Calculated properties

At the DFT (PBEsol) level, rhombohedral Co3Pt3Ni in R3m (remark: without LO-TO splitting) shows a highest Γ-point phonon frequency of 293 cm-1. At the PET-MAD-S 1.6 (machine-learned potential) level, trigonal MgYAu2Zn2 in P-3m1 (remark: without LO-TO splitting) shows a highest Γ-point phonon frequency of 236 cm-1. According to DFT (PBEsol), tetragonal Ta5W4Cu in P4/mmm (remark: without LO-TO splitting) has a highest Γ-point phonon frequency of 197 cm-1. At the DFT (PBEsol) level, tetragonal K2MnI5 in I4mm (remark: without LO-TO splitting) shows a highest Γ-point phonon frequency of 221 cm-1. At the PET-OMat-S (machine-learned potential) level, hexagonal RbAlPH in P63mc (remark: without LO-TO splitting) shows a highest Γ-point phonon frequency of 1642 cm-1. At the DFT (PBEsol) level, CdHgOSe in Pca21 (remark: without LO-TO splitting) shows a highest Γ-point phonon frequency of 439 cm-1. According to DFT (PBEsol), V11Mo in Immm (remark: without LO-TO splitting) has a highest Γ-point phonon frequency of 282 cm-1. At the MACE-MPA-0 (machine-learned potential) level, orthorhombic YScPd in Pnma (remark: without LO-TO splitting) shows a highest Γ-point phonon frequency of 188 cm-1. At the SevenNet-l3i5 (machine-learned potential) level, MgRh2Ni in I-4m2 (remark: without LO-TO splitting) shows a highest Γ-point phonon frequency of 274 cm-1. At the PET-OMat-S (machine-learned potential) level, tetragonal Ta4Pt5Zn in P4/mmm (remark: without LO-TO splitting) shows a highest Γ-point phonon frequency of 193 cm-1. At the PET-MAD-S 1.6 (machine-learned potential) level, monoclinic Y5ZrSb6 in C2/m (remark: without LO-TO splitting) shows a highest Γ-point phonon frequency of 171 cm-1. At the DFT (PBEsol) level, tetragonal Ni6SnTeSe in I4mm (remark: without LO-TO splitting) shows a highest Γ-point phonon frequency of 285 cm-1. According to DFT (PBEsol), ScPd7Ga2 in I4/mmm (remark: without LO-TO splitting) has a highest Γ-point phonon frequency of 253 cm-1. At the DFT (PBEsol) level, rhombohedral Cu6Zn in R-3 (remark: without LO-TO splitting) shows a highest Γ-point phonon frequency of 233 cm-1. According to DFT-LDA, rhombohedral CaTlTeI in R3m (remark: without LO-TO splitting) has a highest Γ-point phonon frequency of 201 cm-1. According to DFT (PBEsol), cubic ScHfRhCo in F-43m (remark: without LO-TO splitting) has a highest Γ-point phonon frequency of 246 cm-1. At the DFT (PBEsol) level, trigonal LaIrCoO6 in P312 (remark: without LO-TO splitting) shows a highest Γ-point phonon frequency of 689 cm-1. According to DFT (PBEsol), monoclinic Au3Ag8 in C2/m (remark: without LO-TO splitting) has a highest Γ-point phonon frequency of 166 cm-1. At the rVV10 level, rhombohedral NbV3Te8 in R-3m (remark: without LO-TO splitting) shows a highest Γ-point phonon frequency of 259 cm-1. At the DFT (PBEsol) level, monoclinic Hf2Mo3Ge4 in P21/c (remark: without LO-TO splitting) shows a highest Γ-point phonon frequency of 309 cm-1. At the MACE-MPA-0 (machine-learned potential) level, orthorhombic RbNa5As2 in Immm (remark: without LO-TO splitting) shows a highest Γ-point phonon frequency of 242 cm-1. At the PET-OMat-S (machine-learned potential) level, orthorhombic SrAg2InGa in Imm2 (remark: without LO-TO splitting) shows a highest Γ-point phonon frequency of 174 cm-1. According to EAM (force field), Ti5Cu in Cmmm (remark: without LO-TO splitting) has a highest Γ-point phonon frequency of 293 cm-1. At the PET-OMAD-S (machine-learned potential) level, rhombohedral In4GaAsSb4 in R3m (remark: without LO-TO splitting) shows a highest Γ-point phonon frequency of 206 cm-1. According to MACE-MPA-0 (machine-learned potential), tetragonal Ta8Ru in I4/mmm (remark: without LO-TO splitting) has a highest Γ-point phonon frequency of 166 cm-1. At the PET-OMat-S (machine-learned potential) level, tetragonal TaIr4Al5 in P4/mmm (remark: without LO-TO splitting) shows a highest Γ-point phonon frequency of 424 cm-1. At the PET-OMat-S (machine-learned potential) level, trigonal Hf2VC3 in P-3m1 (remark: without LO-TO splitting) shows a highest Γ-point phonon frequency of 639 cm-1. At the PET-OMat-S (machine-learned potential) level, trigonal ZrNbCGe in P-3m1 (remark: without LO-TO splitting) shows a highest Γ-point phonon frequency of 579 cm-1. At the DFT (PBEsol) level, orthorhombic V2TaNbO8 in Immm (remark: without LO-TO splitting) shows a highest Γ-point phonon frequency of 701 cm-1. At the SevenNet-l3i5 (machine-learned potential) level, orthorhombic La3AlO in Cmcm (remark: without LO-TO splitting) shows a highest Γ-point phonon frequency of 266 cm-1. According to DFT (PBEsol), Mg6InGa5 in C2/m (remark: without LO-TO splitting) has a highest Γ-point phonon frequency of 257 cm-1. At the PET-OMat-S (machine-learned potential) level, Sc5Pt4Zn in P4/mmm (remark: without LO-TO splitting) shows a highest Γ-point phonon frequency of 282 cm-1.